DFT results

Compound	Space group	Case	experimental value	Method	Result
AlGa3P3As	R3m	-	-	HSE06	computed lowest direct bandgap 2.272 eV
In3GaAlN5	R3m	+3% equibiaxial strain in (10-10), other strain components zero	-	GW (G0W0@HSE06)	computed lowest direct bandgap 0.868 eV
CsBi2F7	Cmmm	-	-	MS0	computed lowest direct bandgap 3.830 eV
Na2LiGaF6	Fm-3m	-	-	r2SCAN	computed lowest direct bandgap 7.032 eV
HgCN2	P2_1/c	+1.2% [001] uniaxial strain	-	rVV10	computed lowest direct bandgap 1.808 eV
Li2O	Pnma	+2.4% biaxial strain in the (001) plane, other dimensions held	-	vdW-DF2	computed lowest direct bandgap 4.906 eV
LuAlWO6	P312	at the lattice parameters of LaAlWO6	-	HSE06	computed lowest direct bandgap 4.578 eV
Ga2BAs3	I-4m2	(001) biaxial strain, ε = -1.5%	-	WC	computed lowest direct bandgap 0.728 eV
BaBe2P2	P-3m1	-	-	HSEsol	computed lowest direct bandgap 1.002 eV
Ca2CdSe2F2	P-4m2	-	-	DD-r2SCANH	computed lowest direct bandgap 3.825 eV
ZnCd2C3N6	C2/m	-	-	r2SCAN+D3(BJ)-ATM	computed lowest direct bandgap 2.866 eV
chalcopyrite CuAlSe2	I-42d	+2.25% uniaxial strain along [110], other dimensions held	unstrained CuAlSe2 (chalcopyrite, I-42d): band gap 2.67 eV (298 K)	LC-ωPBE	computed lowest direct bandgap 7.065 eV; ΔE vs. the undeformed cell 4.175 meV/atom; uniaxial stress (tension positive) 2.761 GPa